DFT results

GGA-PBEsol gives Sn5SiGe2 in No. 8 an excess enthalpy over a mechanical mixture of C2/m Si3Ge and C2/m Sn3Ge of 25.61 meV/atom.